Task: estimate the LDA result for rhombohedral ordered Sc₀.₅Ga₀.₅N (R-3m) (under an applied pressure of 16 GPa).
Answer: hole mass (harmonic mean over directions) 0.666 m_e

Q: What does r2SCAN give for cubic RbKMg₂F₆ (Fm-3m) (remark: doubtful)?
A: The hole mass (harmonic mean over directions) is 2.539 m_e.

Task: estimate the r2SCAN result for tetragonal YGaN₂ (P-4m2).
Answer: hole mass (harmonic mean over directions) 1.420 m_e

Q: What does GFN1-xTB (tight binding) give for tetragonal B₂NP (P-4m2) ((001) biaxial strain, ε = -0.5%)?
A: The hole mass (harmonic mean over directions) is 0.438 m_e, the energy relative to the unstrained cell is 0.691 meV/atom and the mean in-plane stress, positive in tension is -2.551 GPa.

Q: What does PBEsol give for tetragonal ordered ZnS₀.₅Te₀.₅ (P-4m2)?
A: The hole mass (harmonic mean over directions) is 0.228 m_e, the shear modulus (Hill average) is 27.72 GPa, the Young's modulus (Hill average) is 72.41 GPa, the elastic constant C11 is 108.8 GPa and the elastic constant C12 is 29.40 GPa.

Q: What does LAK give for cubic Li₄Zn₄PN₃ (P-43m)?
A: The hole mass (harmonic mean over directions) is 0.292 m_e.

Task: estimate the PBE result for perovskite KMgH₃ (-1.5% [111] uniaxial strain).
Answer: hole mass (harmonic mean over directions) 0.693 m_e

Task: estimate the PBEsol+D3(BJ) result for Nowotny–Juza LiZnP (under an applied pressure of 12 GPa).
Answer: hole mass (harmonic mean over directions) 0.223 m_e

Task: estimate the PBEsol result for TiSiC2 (R3m).
Answer: hole mass (harmonic mean over directions) 1.373 m_e, shear modulus (Hill average) 64.17 GPa, Young's modulus (Hill average) 173.0 GPa, elastic constant C11 349.7 GPa and elastic constant C12 112.9 GPa

Task: estimate the MS2 result for tetragonal ScInAl₂N₄ (P4mm).
Answer: hole mass (harmonic mean over directions) 0.529 m_e

Task: estimate the AM05 result for TiNiGe half-Heusler.
Answer: hole mass (harmonic mean over directions) 0.879 m_e

Q: What does PBEsol give for trigonal Rb₂PtC₂ (P-3m1) ((0001) biaxial strain, ε = -1.5%) (remark: doubtful)?
A: The hole mass (harmonic mean over directions) is 0.320 m_e.

Task: estimate the MS2 result for zinc-blende CdTe (F-43m).
Answer: hole mass (harmonic mean over directions) 0.190 m_e
As measured, it has a hole mass of 0.66 m_e (zincblende).

Q: What does PBEsol give for ZrSiC2 (P3m1) (+1.2% uniaxial strain along [11-20]) (remark: doubtful)?
A: The hole mass (harmonic mean over directions) is 0.278 m_e.

Q: What does r2SCAN give for antifluorite Rb₂Se ((001) biaxial strain, ε = -0.75%) (remark: doubtful)?
A: The hole mass (harmonic mean over directions) is 2.602 m_e.

Task: estimate the PBE result for zinc-blende BP.
Answer: hole mass (harmonic mean over directions) 0.282 m_e